Calculated properties

Calculations on a threefold-coordinated Si atom (O_3≡Si•) near the interface of SiO<sub>2</sub> on Si(001) (model 3) (3.6 Å into the amorphous SiO2 from interface 2, total charge 0, reaction: Si• + HCl → Si-Cl + H) with RPBE (remark: one path at one site in one model; the released atom ends up bonded, not free; not checked against measurements) yield an energy of the reaction-path starting point relative to the neutral dangling bond and HCl at infinite separation of 0.16 eV, an E<sub>TS</sub> relative to neutral DB + HCl(g) of 0.60 eV and a total-energy change from separated reactants to separated products of -0.04 eV.
Calculations on a threefold-coordinated Si atom with one dangling bond and three O neighbours, near the interface between SiO<sub>2</sub> and Si<sub>0.75</sub>Ge<sub>0.25</sub>(001) strained to the Si lattice (3.6 Å into the amorphous SiO2 from interface 2, total charge 0, reaction: Si• + HCl → Si-Cl + H) with HSE06 (remark: one path at one site in one model; the released atom ends up bonded, not free; an end point may not be fully relaxed; not checked against measurements) yield an energy of the reaction-path starting point relative to the neutral dangling bond and HCl at infinite separation of -0.06 eV, an E<sub>TS</sub> relative to neutral DB + HCl(g) of 0.36 eV, an E<sub>FS</sub> relative to neutral DB + HCl(g) of -1.35 eV and a total-energy change from separated reactants to separated products of -0.37 eV.